DFT results

We ran binary-encounter-Bethe (BEB) theory on Hartree-Fock orbitals with an ωB97M-V threshold on gaseous Mo(CO)(PF3) (name: carbonyl(trifluorophosphine)molybdenum) (remark: not checked against measurements; Hartree-Fock's electronic state may differ from DFT's; a ground state's spin is unsure) and found that its total electron-impact ionization cross section at 50 eV is 12.2 Å², its total electron-impact ionization cross section at 70 eV is 13.5 Å², its total electron-impact ionization cross section at 100 eV is 13.7 Å², its total electron-impact ionization cross section at 200 eV is 11.6 Å², its total electron-impact ionization cross section at 500 eV is 7.28 Å² and its total electron-impact ionization cross section at 1000 eV is 4.54 Å².
When gaseous SiH2(PMe3) (name: dihydrido(trimethylphosphine)silicon) is calculated with binary-encounter-Bethe (BEB) theory on Hartree-Fock orbitals with an ωB97M-V threshold (remark: not checked against measurements), the total electron-impact ionization cross section at 50 eV is 16.5 Å², the total electron-impact ionization cross section at 70 eV is 16.8 Å², the total electron-impact ionization cross section at 100 eV is 15.8 Å², the total electron-impact ionization cross section at 200 eV is 11.9 Å², the total electron-impact ionization cross section at 500 eV is 6.75 Å² and the total electron-impact ionization cross section at 1000 eV is 4.03 Å².